We ran ωB97X-D3(BJ) on gaseous i-C3F7OCH3⁻ (doublet, in loosely held pieces, anion of: heptafluoroisopropyl methyl ether) and found that its zero-point energy is 1.956 eV.
We ran r2SCAN-D4//ωB97X-D3(BJ) on the gas-phase ion-pair formation e⁻ + GaMe2Cl → GaMeCl⁺ + CH3⁻ + e⁻ (remark: not checked against measurements) and found that its thermochemical threshold at 0 K is 10.16 eV.
We ran HSE06 on r2SCAN+rVV10 geometries on a free-standing (001) slab of tetragonal (P42/nmc) Hf0.5Zr0.5O2 with 6 cation layers (indexed on a 3.6 × 3.6 × 5.2 Å cell, Hf and Zr in alternate planes, with 3 H2O taken up on each face per 26 Å² cell) (remark: not checked against measurements; the film left that phase as it relaxed, and what it became depends on the search; some molecules are loosely bound and turn easily; sensitive to the arrangement of H; the k-mesh can miss a band edge) and found that its average ionization potential of the two surfaces is 7.29 eV, its electron affinity E_vac − EC (avg. of both sides) is 1.62 eV and its calculated bandgap (counting any surface states) is 5.67 eV.
When an O atom (neighbours Ga at 1.95 Å (which has 5 O), In at 2.08 Å (5 O), In at 2.27 Å (6 O), In at 2.39 Å (6 O)) in non-crystalline In-Ga oxide of metal composition In:Ga = 1:1 (defect-free, quenched sample 2, 1 eV broadening, energy scale calibrated to ZnO's measured peak) is calculated with r2SCAN with half a core hole (remark: not checked against measurements; a learned potential made the glass), the O K-edge absorption intensity at the top of peak 1 of 3 (as a cross section) is 0.94 Mb, the cross section at the 2nd of 3 maxima in the O K-edge NEXAFS is 1.04 Mb and the O K-edge XANES peak cross-section (peak 3 of 3) is 0.77 Mb.
We ran DFT (PBEsol) on the band of the C-C stretch of CH3 bonded to C (one mode per cell) at the reacting site after the step O-H* + Hf(MeCp)2Me(OMe) → O-Hf(MeCp)2(OMe)* + CH4 on hydroxylated α-Al2O3(0001), with 15.3 bridging OH per nm² (1.4 nm² cell) (remark: not checked against measurements; the product may have lower forms) and found that its infrared intensity I⊥ (per cell, field perpendicular to the surface plane) is 0.2 km/mol.
When gaseous MoOS⁻ (quartet, anion of: oxosulfidomolybdenum) is calculated with ωB97X-D3(BJ), the zero-point energy is 0.101 eV.
When the etch step (*Ge)2(*GeF)GeF + HF(g) → (*Ge)2GeF2 + *GeHF (HF breaking the Ge-Ge dimer bond) on (2×1) Ge(100) with one fluorine atom chemisorbed on each atom of the surface dimers (1.28 nm² cell) is calculated with transition-state theory on rev-vdW-DF2//r2SCAN+rVV10 (remark: r2SCAN+rVV10 missed its lab check on barriers), the log10 of the reaction rate per free site in s⁻¹ from the gas phase at 1 Torr and 25 °C is -8.4, the log10 of the reaction rate per free site in s⁻¹ from the gas phase at 1 Torr and 250 °C is -3.4, the log10 of the reaction rate per free site in s⁻¹ from the gas phase at 1 Torr and 600 °C is -0.6, the log10 of the rate constant in s⁻¹ for reaction from the adsorbed state at 25 °C is -4.1, the log10 of the rate constant in s⁻¹ for reaction from the adsorbed state at 250 °C is 3.2 and the log10 of the rate constant in s⁻¹ for reaction from the adsorbed state at 600 °C is 7.1.
We ran r2SCAN meta-GGA on Ge on Zn's site in zinc-blende ZnS (F-43m) (in its lowest form at each charge) (remark: not checked against measurements) and found that its one third of the trace of the isotropic elastic dipole tensor, Tr(P)/3, in the +1 charge state with the Fermi energy at the valence-band edge (positive if the defect expands the lattice) is 5.3 eV.